Simulation summary

crystal; space group; system; functional; remark; result
Hf2ZrTaS8; C2/m; -; rVV10; -; "density of states within about 0.4 eV of the Fermi level 0.326 states/eV per atom; shear modulus (Hill average) 26.55 GPa; Young's modulus (Hill average) 65.67 GPa; Poisson's ratio (Hill average) 0.237"
alpha-Ti3AlC2; -; S substituting for C, 1 in every 16 substituted; HSE06; -; density of states within about 0.4 eV of the Fermi level 0.248 states/eV per atom
Mg2ZrPt3; P4/mmm; neutral vacancy on the Pt sublattice (next to 4 Mg, 4 Pt and 4 Zr), simulation box of 24 atoms; HISS; -; density of states within about 0.4 eV of the Fermi level 0.374 states/eV per atom
hcp Ag; P6_3/mmc; Nb substitutional, 6.25% Nb doping; HSE06; -; density of states within about 0.4 eV of the Fermi level 0.307 states/eV per atom
Mg2ScZn; F-43m; -; r2SCAN+D3(BJ); -; density of states within about 0.4 eV of the Fermi level 0.392 states/eV per atom
MoSi7C8; P3m1; Ge substituting for Si (site 3 of 7), 14.3% Ge doping; GFN1-xTB (tight binding); -; density of states within about 0.4 eV of the Fermi level 0.191 states/eV per atom
RhSn2; I4/mcm; As substituting for Sn, 25% As doping; LDA; -; density of states within about 0.4 eV of the Fermi level 0.464 states/eV per atom
4H-NbSe2; -; -; rev-vdW-DF2; -; density of states within about 0.4 eV of the Fermi level 0.744 states/eV per atom
NbMoN2; P-6m2; neutral vacancy on the N sublattice, simulation box of 36 atoms; r2SCAN+SOC; -; density of states within about 0.4 eV of the Fermi level 0.357 states/eV per atom
Ag3Cu7; R-3m; Mg substituting for Ag (next to 9 Ag and 3 Cu), 11.1% Mg doping; PBEsol; -; density of states within about 0.4 eV of the Fermi level 0.296 states/eV per atom
Zr5P2S4; R-3m; neutral S vacancy (6-fold site), 33-atom cell; r2SCAN+D3(BJ)-ATM; -; density of states within about 0.4 eV of the Fermi level 0.437 states/eV per atom
Sc3GeN2; P63/mmc; -; r2SCAN+SOC; -; density of states within about 0.4 eV of the Fermi level 0.218 states/eV per atom
Mg5Rh6P; C2/m; -; PBEsol; -; density of states within about 0.4 eV of the Fermi level 0.386 states/eV per atom
Ba2SrTaO6; P21/c; Na substituting for Sr, 1 in 4; PBEsol; -; density of states within about 0.4 eV of the Fermi level 1.002 states/eV per atom
MgCu2SnTe4; P-42m; -; BEEF-vdW; -; density of states within about 0.4 eV of the Fermi level 0.219 states/eV per atom
Zr4CoGa; P4/mcc; neutral vacancy on the Co sublattice, simulation box of 24 atoms; PBEsol; -; density of states within about 0.4 eV of the Fermi level 1.276 states/eV per atom
NbRu2Pt; P4/mmm; Ta substituting for Nb, 1 in 8; r2SCAN; -; density of states within about 0.4 eV of the Fermi level 0.724 states/eV per atom
BaPd4SnP2; P4/mmm; neutral P on the Sn site, simulation box of 32 atoms; TASK; -; density of states within about 0.4 eV of the Fermi level 0.511 states/eV per atom
Zr2AlN; R-3m; neutral Al on the Zr site, simulation box of 52 atoms; HISS; -; density of states within about 0.4 eV of the Fermi level 0.306 states/eV per atom
Mn2Fe2Pd3; Imm2; -; PBEsol; doubtful; "density of states within about 0.4 eV of the Fermi level 1.047 states/eV per atom; spin polarisation near the Fermi level 4.10 %; largest spin moment on one atom 2.517 μB"
BaMgPdAl; R3m; Pb substituting for Al, 1 in every 8 substituted; HSE06; -; density of states within about 0.4 eV of the Fermi level 0.557 states/eV per atom
Hf3ZrTiSe9Cl; -; free-standing 2D crystal, far configuration; HSE06; -; density of states within about 0.4 eV of the Fermi level 0.280 states/eV per atom
ordered TiPtS0.5Se3.5; P3m1; Cl substituting for Se (site 6 of 7), 1 in every 21 substituted; rev-vdW-DF2; -; density of states within about 0.4 eV of the Fermi level 0.386 states/eV per atom
Ru2PdNiSiGe3; Cm; -; HSE06; -; "density of states within about 0.4 eV of the Fermi level 0.204 states/eV per atom; energy of mixing from Ru2PdNiGe4 and Ru2PdNiSi4 in the Pm structure 6.702 meV/atom"